Computed values

- SnO2 (space group #137): LDA+U (remark: doubtful) hole mass (harmonic mean over directions) 1.069 m_e
- cubic BaTiO3 (space group Pm-3m), +1.5% biaxial strain in the (001) plane: DFT-PBE (remark: doubtful) hole mass (harmonic mean over directions) 1.196 m_e
- Pb2ZrSnO6 (space group #107): DFT-PBEsol hole mass (harmonic mean over directions) 0.658 m_e
- NbWS2Se2 (space group #187), at a pressure of 1.5 GPa: GFN1-xTB (tight binding) volume 16.9 Å³ per atom
- Na4VF7 (space group #1): PBE+U formation energy -2.98 eV per atom
- YbMg2SbBi (space group #156), -2.25% [0001] uniaxial strain: SevenNet-l3i5 (machine-learned potential) (remark: without LO-TO splitting) highest zone-center phonon 210 cm⁻¹
- Ga3PAsSb (space group #156): PET-MAD-S 1.6 (machine-learned potential) shear modulus (Hill average) 38.50 GPa, Young's modulus (Hill average) 95.62 GPa, elastic constant C11 116.0 GPa, elastic constant C12 35.34 GPa, elastic constant C13 29.82 GPa, elastic constant C33 134.0 GPa
- InAl4As4Sb (space group Imm2): DFT (LDA) volume 24.6 Å³ per atom